DFT results

We ran r2SCAN on r2SCAN+rVV10 geometries on reacted InMe3 (split into CH3In (on Ru) and 2 × CH3 (on Ru)) on Ru(0001)-(2×2) with 0.25 ML of O in hcp sites (coverage 0.99 per nm²) (remark: other products may be lower) and found that its adsorbate-modified work function is 4.53 eV. We ran r2SCAN on r2SCAN+rVV10 geometries on intact adsorbed pyridine on bare Mo(110) (coverage 0.89 per nm²) and found that its adsorbate-modified work function is 4.06 eV.